Simulation summary

## Al0.3125Ga0.6875As/ZnS0.3125Se0.6875 on GaAs(110)
HSE06 with spin–orbit coupling results
remark: this method failed a lab check: barrier for electrons
conduction band offset Ec(ZnS₀.₃₁₂₅Se₀.₆₈₇₅) − Ec(Al₀.₃₁₂₅Ga₀.₆₈₇₅As): -0.279 eV

## Si₁₋ₓGeₓ (x = 0.09375)/Si₁₋ₓGeₓ (x = 0.875) heterojunction, pseudomorphic on Si(110)
HSE06 with spin–orbit coupling results
conduction band offset Ec(Si₀.₁₂₅Ge₀.₈₇₅) − Ec(Si₀.₉₀₆₂₅Ge₀.₀₉₃₇₅): 0.109 eV
valence band offset Ev(Si₀.₉₀₆₂₅Ge₀.₀₉₃₇₅) − Ev(Si₀.₁₂₅Ge₀.₈₇₅): -0.820 eV
computed Eg(Si₀.₉₀₆₂₅Ge₀.₀₉₃₇₅): 1.04 eV
computed Eg(Si₀.₁₂₅Ge₀.₈₇₅): 0.328 eV

## Al₀.₀₆₂₅Ga₀.₉₃₇₅As₀.₅Sb₀.₅/In₀.₄₃₇₅Al₀.₁₈₇₅Ga₀.₃₇₅As heterojunction, pseudomorphic on InP(001)
HSE06 with spin–orbit coupling results
conduction band offset Ec(In₀.₄₃₇₅Al₀.₁₈₇₅Ga₀.₃₇₅As) − Ec(Al₀.₀₆₂₅Ga₀.₉₃₇₅As₀.₅Sb₀.₅): -0.348 eV
valence band offset Ev(Al₀.₀₆₂₅Ga₀.₉₃₇₅As₀.₅Sb₀.₅) − Ev(In₀.₄₃₇₅Al₀.₁₈₇₅Ga₀.₃₇₅As): 0.442 eV
computed Eg(Al₀.₀₆₂₅Ga₀.₉₃₇₅As₀.₅Sb₀.₅): 0.824 eV
computed Eg(In₀.₄₃₇₅Al₀.₁₈₇₅Ga₀.₃₇₅As): 0.918 eV

## AlP/Al₀.₅Ga₀.₅As₀.₆₈₇₅Sb₀.₃₁₂₅ heterojunction, pseudomorphic on GaAs(001)
HSE06 with spin–orbit coupling results
conduction band offset Ec(Al₀.₅Ga₀.₅As₀.₆₈₇₅Sb₀.₃₁₂₅) − Ec(AlP): 0.667 eV
valence band offset Ev(AlP) − Ev(Al₀.₅Ga₀.₅As₀.₆₈₇₅Sb₀.₃₁₂₅): -1.20 eV
computed Eg(AlP): 1.89 eV
computed Eg(Al₀.₅Ga₀.₅As₀.₆₈₇₅Sb₀.₃₁₂₅): 1.36 eV

## In₀.₅Al₀.₀₆₂₅Ga₀.₄₃₇₅As/In₀.₁₂₅Al₀.₇₅Ga₀.₁₂₅As₀.₅₆₂₅Sb₀.₄₃₇₅ heterojunction, pseudomorphic on InP(001)
HSE06 with spin–orbit coupling results
conduction band offset Ec(In₀.₁₂₅Al₀.₇₅Ga₀.₁₂₅As₀.₅₆₂₅Sb₀.₄₃₇₅) − Ec(In₀.₅Al₀.₀₆₂₅Ga₀.₄₃₇₅As): 0.890 eV
valence band offset Ev(In₀.₅Al₀.₀₆₂₅Ga₀.₄₃₇₅As) − Ev(In₀.₁₂₅Al₀.₇₅Ga₀.₁₂₅As₀.₅₆₂₅Sb₀.₄₃₇₅): -0.0968 eV
computed Eg(In₀.₅Al₀.₀₆₂₅Ga₀.₄₃₇₅As): 0.742 eV
computed Eg(In₀.₁₂₅Al₀.₇₅Ga₀.₁₂₅As₀.₅₆₂₅Sb₀.₄₃₇₅): 1.53 eV

## CaSnO₃/KNbO₃ heterojunction, pseudomorphic on K₀.₅Ag₀.₅NbO₃(001)
a dielectric-dependent hybrid with spin–orbit coupling results
remark: this method failed a lab check: barrier for electrons
conduction band offset Ec(KNbO₃) − Ec(CaSnO₃): -1.23 eV

## In₀.₃₇₅Ga₀.₆₂₅As₀.₀₆₂₅Sb₀.₉₃₇₅/In₀.₃₇₅Al₀.₆₂₅As₀.₅₆₂₅Sb₀.₄₃₇₅ heterojunction, pseudomorphic on In₀.₁₂₅Al₀.₈₇₅Sb(001)
HSE06 with spin–orbit coupling results
conduction band offset Ec(In₀.₃₇₅Al₀.₆₂₅As₀.₅₆₂₅Sb₀.₄₃₇₅) − Ec(In₀.₃₇₅Ga₀.₆₂₅As₀.₀₆₂₅Sb₀.₉₃₇₅): 0.266 eV
valence band offset Ev(In₀.₃₇₅Ga₀.₆₂₅As₀.₀₆₂₅Sb₀.₉₃₇₅) − Ev(In₀.₃₇₅Al₀.₆₂₅As₀.₅₆₂₅Sb₀.₄₃₇₅): 0.438 eV
computed Eg(In₀.₃₇₅Ga₀.₆₂₅As₀.₀₆₂₅Sb₀.₉₃₇₅): 0.246 eV
computed Eg(In₀.₃₇₅Al₀.₆₂₅As₀.₅₆₂₅Sb₀.₄₃₇₅): 0.950 eV

## Ge/Si₁₋ₓGeₓ (x = 0.375) heterojunction, pseudomorphic on Si₀.₃₁₂₅Ge₀.₆₈₇₅(001)
HSE06 with spin–orbit coupling results
conduction band offset Ec(Si₀.₆₂₅Ge₀.₃₇₅) − Ec(Ge): -0.404 eV
valence band offset Ev(Ge) − Ev(Si₀.₆₂₅Ge₀.₃₇₅): 0.510 eV
computed Eg(Ge): 0.699 eV
computed Eg(Si₀.₆₂₅Ge₀.₃₇₅): 0.805 eV

## InAs/GaAs0.0625Sb0.9375 on InAs(001)
HSE06 with spin–orbit coupling results
conduction band offset Ec(GaAs₀.₀₆₂₅Sb₀.₉₃₇₅) − Ec(InAs): 0.802 eV
valence band offset Ev(InAs) − Ev(GaAs₀.₀₆₂₅Sb₀.₉₃₇₅): -0.555 eV
computed Eg(InAs): 0.300 eV
computed Eg(GaAs₀.₀₆₂₅Sb₀.₉₃₇₅): 0.548 eV

## GaAs0.75Sb0.25/AlAs on AlAs0.875Sb0.125(001)
HSE06 with spin–orbit coupling results
conduction band offset Ec(AlAs) − Ec(GaAs₀.₇₅Sb₀.₂₅): 0.149 eV
valence band offset Ev(GaAs₀.₇₅Sb₀.₂₅) − Ev(AlAs): 0.862 eV
computed Eg(GaAs₀.₇₅Sb₀.₂₅): 0.887 eV
computed Eg(AlAs): 1.90 eV

## SrSnO₃/PbSnO₃ heterojunction, pseudomorphic on SrHfO₃(001)
a dielectric-dependent hybrid with spin–orbit coupling results
remark: this method failed a lab check: barrier for electrons
conduction band offset Ec(PbSnO₃) − Ec(SrSnO₃): 0.0758 eV

## In0.5Ga0.5As/In0.25Al0.75As0.8125Sb0.1875 on InAs0.156P0.844(001)
HSE06 with spin–orbit coupling results
conduction band offset Ec(In₀.₂₅Al₀.₇₅As₀.₈₁₂₅Sb₀.₁₈₇₅) − Ec(In₀.₅Ga₀.₅As): 0.832 eV
valence band offset Ev(In₀.₅Ga₀.₅As) − Ev(In₀.₂₅Al₀.₇₅As₀.₈₁₂₅Sb₀.₁₈₇₅): 0.171 eV
computed Eg(In₀.₅Ga₀.₅As): 0.593 eV
computed Eg(In₀.₂₅Al₀.₇₅As₀.₈₁₂₅Sb₀.₁₈₇₅): 1.60 eV

## GaAs0.25Sb0.75/AlAs on In0.277Al0.723As(110)
HSE06 with spin–orbit coupling results
conduction band offset Ec(AlAs) − Ec(GaAs₀.₂₅Sb₀.₇₅): 0.0673 eV
valence band offset Ev(GaAs₀.₂₅Sb₀.₇₅) − Ev(AlAs): 1.36 eV
computed Eg(GaAs₀.₂₅Sb₀.₇₅): 0.469 eV
computed Eg(AlAs): 1.90 eV

## La₀.₅Bi₀.₅Al₀.₂₅Sc₀.₇₅O₃/NaSbO₃ heterojunction, pseudomorphic on SrTiO₃(001)
a dielectric-dependent hybrid with spin–orbit coupling results
remark: this method failed a lab check: barrier for electrons
conduction band offset Ec(NaSbO₃) − Ec(La₀.₅Bi₀.₅Al₀.₂₅Sc₀.₇₅O₃): -1.89 eV

## β-Ga₂O₃/β-AlGaO₃ heterojunction, pseudomorphic on β-Al₀.₅Ga₁.₅O₃(010)
a dielectric-dependent hybrid with spin–orbit coupling results
conduction band offset Ec(β-AlGaO₃) − Ec(β-Ga₂O₃): 1.10 eV
computed Eg(β-Ga₂O₃): 5.16 eV
computed Eg(β-AlGaO₃): 6.26 eV

## InAs/AlAs heterojunction, pseudomorphic on In₀.₉₆₂Ga₀.₀₃₈P(110)
HSE06 with spin–orbit coupling results
conduction band offset Ec(AlAs) − Ec(InAs): 0.838 eV
valence band offset Ev(InAs) − Ev(AlAs): 0.610 eV
computed Eg(InAs): 0.372 eV
computed Eg(AlAs): 1.82 eV

## GaSb/InₓAl₁₋ₓP (x = 0.5625) heterojunction, pseudomorphic on In₀.₅₆₂₅Ga₀.₄₃₇₅As(110)
HSE06 with spin–orbit coupling results
conduction band offset Ec(In₀.₅₆₂₅Al₀.₄₃₇₅P) − Ec(GaSb): -0.0727 eV
valence band offset Ev(GaSb) − Ev(In₀.₅₆₂₅Al₀.₄₃₇₅P): 1.43 eV
computed Eg(GaSb): 0.412 eV
computed Eg(In₀.₅₆₂₅Al₀.₄₃₇₅P): 1.77 eV

## In0.4375Ga0.5625As0.1875P0.8125/In0.1875Al0.8125P on GaAs(001)
HSE06 with spin–orbit coupling results
conduction band offset Ec(In₀.₁₈₇₅Al₀.₈₁₂₅P) − Ec(In₀.₄₃₇₅Ga₀.₅₆₂₅As₀.₁₈₇₅P₀.₈₁₂₅): -0.196 eV
valence band offset Ev(In₀.₄₃₇₅Ga₀.₅₆₂₅As₀.₁₈₇₅P₀.₈₁₂₅) − Ev(In₀.₁₈₇₅Al₀.₈₁₂₅P): 0.494 eV
computed Eg(In₀.₄₃₇₅Ga₀.₅₆₂₅As₀.₁₈₇₅P₀.₈₁₂₅): 1.74 eV
computed Eg(In₀.₁₈₇₅Al₀.₈₁₂₅P): 2.04 eV

## In₀.₁₂₅Ga₀.₈₇₅As₀.₆₂₅Sb₀.₃₇₅/In₀.₃₁₂₅Al₀.₆₈₇₅As₀.₅Sb₀.₅ heterojunction, pseudomorphic on InP(001)
HSE06 with spin–orbit coupling results
conduction band offset Ec(In₀.₃₁₂₅Al₀.₆₈₇₅As₀.₅Sb₀.₅) − Ec(In₀.₁₂₅Ga₀.₈₇₅As₀.₆₂₅Sb₀.₃₇₅): 0.674 eV
valence band offset Ev(In₀.₁₂₅Ga₀.₈₇₅As₀.₆₂₅Sb₀.₃₇₅) − Ev(In₀.₃₁₂₅Al₀.₆₈₇₅As₀.₅Sb₀.₅): 0.124 eV
computed Eg(In₀.₁₂₅Ga₀.₈₇₅As₀.₆₂₅Sb₀.₃₇₅): 0.596 eV
computed Eg(In₀.₃₁₂₅Al₀.₆₈₇₅As₀.₅Sb₀.₅): 1.39 eV

## InAs/Al0.5625Ga0.4375As0.25Sb0.75 on InP(001)
HSE06 with spin–orbit coupling results
conduction band offset Ec(Al₀.₅₆₂₅Ga₀.₄₃₇₅As₀.₂₅Sb₀.₇₅) − Ec(InAs): 1.16 eV
valence band offset Ev(InAs) − Ev(Al₀.₅₆₂₅Ga₀.₄₃₇₅As₀.₂₅Sb₀.₇₅): -0.285 eV
computed Eg(InAs): 0.319 eV
computed Eg(Al₀.₅₆₂₅Ga₀.₄₃₇₅As₀.₂₅Sb₀.₇₅): 1.19 eV

## InₓGa₁₋ₓAs (x = 0.9375)/GaAs₁₋ₓSbₓ (x = 0.875) heterojunction, pseudomorphic on AlAs₀.₂₅Sb₀.₇₅(001)
HSE06 with spin–orbit coupling results
conduction band offset Ec(GaAs₀.₁₂₅Sb₀.₈₇₅) − Ec(In₀.₉₃₇₅Ga₀.₀₆₂₅As): 0.783 eV
valence band offset Ev(In₀.₉₃₇₅Ga₀.₀₆₂₅As) − Ev(GaAs₀.₁₂₅Sb₀.₈₇₅): -0.523 eV
computed Eg(In₀.₉₃₇₅Ga₀.₀₆₂₅As): 0.321 eV
computed Eg(GaAs₀.₁₂₅Sb₀.₈₇₅): 0.581 eV

## GaAs/ZnSe₁₋ₓTeₓ (x = 0.625) heterojunction, pseudomorphic on In₀.₃₁₂₅Ga₀.₆₈₇₅As(110)
HSE06 with spin–orbit coupling results
remark: this method failed a lab check: barrier for electrons
conduction band offset Ec(ZnSe₀.₃₇₅Te₀.₆₂₅) − Ec(GaAs): 0.751 eV

## CdTe/MgSe₁₋ₓTeₓ (x = 0.6875) heterojunction, pseudomorphic on CdTe(110)
HSE06 with spin–orbit coupling results
conduction band offset Ec(MgSe₀.₃₁₂₅Te₀.₆₈₇₅) − Ec(CdTe): 0.507 eV
computed Eg(CdTe): 1.27 eV
computed Eg(MgSe₀.₃₁₂₅Te₀.₆₈₇₅): 2.30 eV

## InAs₁₋ₓPₓ (x = 0.8125)/InₓGa₁₋ₓP (x = 0.875) heterojunction, pseudomorphic on InP(001)
HSE06 with spin–orbit coupling results
conduction band offset Ec(In₀.₈₇₅Ga₀.₁₂₅P) − Ec(InAs₀.₁₈₇₅P₀.₈₁₂₅): 0.100 eV
valence band offset Ev(InAs₀.₁₈₇₅P₀.₈₁₂₅) − Ev(In₀.₈₇₅Ga₀.₁₂₅P): 0.0789 eV
computed Eg(InAs₀.₁₈₇₅P₀.₈₁₂₅): 1.17 eV
computed Eg(In₀.₈₇₅Ga₀.₁₂₅P): 1.35 eV